[r2SCAN+rVV10] tetragonal MgAg2GeS4 (space group I-4, no. 82), (100) face, 8.5 Å thick: IP = 6.23 eV
[DFT-r2SCAN] rhombohedral Ti3Nb2Al2C3 (space group R3m, no. 160), Zr on the Nb site (site 2 of 2), doped with 25% zirconium: D(E) averaged from about 0.4 eV below to about 0.4 eV above EF = 0.336 states/eV per atom
[DFT-PBEsol] cubic Fe3Al (space group Fm-3m, no. 225): D(E) averaged from about 0.4 eV below to about 0.4 eV above EF = 1.050 states/eV per atom, spin polarization around the Fermi energy = -17.63 %, largest local magnetic moment (spin contribution) = 2.343 μB [measured: ordered moment 1.46 μB (for Fe, Fe II site, average)]
[DFT-r2SCAN] Hf2TiSe2Te4, 2D form: vacuum work function = 5.08 eV
[DFT (LDA)] monoclinic MnFe2PtCo2 (space group P2/m, no. 10): magnetic moment per atom = 2.17 μB per atom
[r2SCAN+SOC] Y5Si3 (space group P63/mcm), Na substituting for Y (15-fold site), 1 in 20: D(E) averaged from about 0.4 eV below to about 0.4 eV above EF = 0.555 states/eV per atom
[DFT-HSE06] rhombohedral MgIr2Zn6 (space group R-3m, no. 166), (11-20) face, 10.9 Å thick: vacuum work function = 3.77 eV
[DD-RSH-CAM] monoclinic Zn8SeTe7 (space group Cm, no. 8), neutral Te vacancy defect (site 2 of 5), simulation box of 32 atoms: calculated width of the largest electronic gap close to EF = 2.042 eV, calculated occupied-unoccupied gap = 2.042 eV
[DFT-r2SCAN] Cu2SnBr6, neutral Cu-on-Sn antisite defect in a sheet, simulation box of 36 atoms: out-of-plane distance between the outermost atoms = 3.213 Å, avg. 1NN radial relaxation around the defect (+ outward, − inward) = -0.121 Å, maximum host-atom displacement = 0.193 Å
[DFT-PBEsol] monoclinic In4Ga3As4Sb3 (space group Cm, no. 8), neutral native As interstitial, 42 atoms per supercell, pure elements as reference (remark: doubtful: the cell, or its vacuum, may be too small for this result): formation energy E_f = 1.78 eV
[SevenNet-l3i5 (machine-learned potential)] triclinic Ga2AsSb (space group P1, no. 1), Ge on the Ga site (site 8 of 8), 1-in-16 replacement: substitution energy = 0.80 eV
[DFT-r2SCAN] tetragonal Y5PtTe4 (space group I4/mmm, no. 139), (110) face, 6.0 Å thick: D(E) averaged from about 0.2 eV below to about 0.2 eV above EF = 0.819 states/eV per atom
[DFT-HSE06] Cs2Tl3Cl5 (space group C2/m), (100) surface, 13.3 Å film: calculated smallest valence-to-conduction band gap at the same k-point = 4.068 eV
[DFT-r2SCAN] tetragonal Cu4CrSe4 (space group I-42m, no. 121): D(E) averaged from about 0.4 eV below to about 0.4 eV above EF = 0.422 states/eV per atom, spin polarization around the Fermi energy = 71.11 %, largest local magnetic moment (spin contribution) = 2.933 μB
[BEEF-vdW] Sc2GeSe (space group R-3m), (10-10) surface, 6.6 Å film: calculated electronic band gap = 0.00 eV
[DFT-PBEsol] trigonal Nb3TiC2Ge2 (space group P3m1, no. 156): B0 = 194 GPa